Calculations on the aqueous reaction HF + H4O7Si4 (SMILES O[Si]12O[SiH]3O[SiH](O[SiH](O3)O1)O2) → H3FO6Si4 (SMILES F[Si]12O[SiH]3O[SiH](O[SiH](O3)O1)O2) + H2O (undissociated molecules at 1 mol/L in pure water, no explicit solvent) with LC-ωPBE-D3(BJ)/SMD//B3LYP-D4 (remark: checked against only a few measurements; the continuum hydrates HF too weakly) yield a Gibbs free energy of reaction at 25 °C of -15.6 kJ mol⁻¹.
With transition-state theory on HSE06-D3(BJ)//r2SCAN+rVV10, we obtain for the reaction O-H* + Ru(chd)(CO)3 → O-Ru(CO)3(chd·H)* (Ru(chd)(CO)3 = tricarbonyl(1,3-cyclohexadiene)ruthenium) at a full inhibitor layer of butylphosphonic acid (bound by BuPO3H2 + OH* → PC4H10O3* + H2O; 3.4 per nm²) on amorphous SiO2 with 4.1 OH per nm² (1.45 nm² cell, gas at 10 Pa) (remark: not checked against measurements; from a constrained structure, not a true saddle; one patch of a glass that a learned potential made; the final products' energy is unknown; the slab has a lower form; with estimated vibrations) a common logarithm of the net per-site reaction rate in s⁻¹ at 150 °C, competition from other reactions ignored of -59.4, a common logarithm of the net per-site reaction rate in s⁻¹ at 250 °C, competition from other reactions ignored of -48.4 and a common logarithm of the net per-site reaction rate in s⁻¹ at 350 °C, competition from other reactions ignored of -40.9.